Crystal	System	Theory	Remark	Result
H interstitial in amorphous In-Ga-Zn-O (In:Ga:Zn = 1:2:1)	E_F at the CBM, referenced to ½H2	r2SCAN	a learned potential made the glass; the activation energy is too high, to judge by measurements	standard deviation across samples of the minimum formation energy plus long-range diffusion barrier, charge +1 0.11 eV
missing oxygen atom in amorphous In-Ga-Zn oxide with In, Ga and Zn in the atomic ratio 1:3:6	E_F at the CBM, referenced to ½O2	HISS	a learned potential made the glass; not checked against measurements	standard deviation across samples of the minimum formation energy plus long-range diffusion barrier, charge +2 0.41 eV
interstitial H in non-crystalline In-Ga oxide of metal ratio In:Ga = 1:1	E_F at the CBM, referenced to ½H2	HISS	a learned potential made the glass; the activation energy is too high, to judge by measurements	standard deviation across samples of the minimum formation energy plus long-range diffusion barrier, charge +1 0.12 eV
missing oxygen atom in amorphous In-Ga-Zn oxide with In, Ga and Zn in the atomic ratio 10:1:1	E_F at the CBM, referenced to ½O2	HSE06 (relaxed in HSE06)	a learned potential made the glass; not checked against measurements	standard deviation across samples of the minimum formation energy plus long-range diffusion barrier, charge +2 0.20 eV
interstitial H in amorphous Ga-Zn oxide (Ga:Zn = 2:1)	Fermi level at the conduction band minimum, against ½H2	HSE06	a learned potential made the glass; the activation energy is too high, to judge by measurements	standard deviation across samples of the minimum formation energy plus long-range diffusion barrier, charge +1 0.17 eV
H interstitial in amorphous In-Ga-Zn-O (In:Ga:Zn = 2:2:1)	E_F at the CBM, referenced to ½H2	r2SCAN	a learned potential made the glass; the activation energy is too high, to judge by measurements	standard deviation across samples of the minimum formation energy plus long-range diffusion barrier, charge +1 0.09 eV
V_O in a-In-Ga-O (In:Ga = 1:2)	E_F at the CBM, referenced to ½O2	HISS	a learned potential made the glass; not checked against measurements	standard deviation across samples of the minimum formation energy plus long-range diffusion barrier, charge +2 0.27 eV
H interstitial in amorphous In-Ga-Zn-O (In:Ga:Zn = 3:1:1)	E_F at the CBM, referenced to ½H2	r2SCAN	a learned potential made the glass; the activation energy is too high, to judge by measurements	standard deviation across samples of the minimum formation energy plus long-range diffusion barrier, charge +1 0.10 eV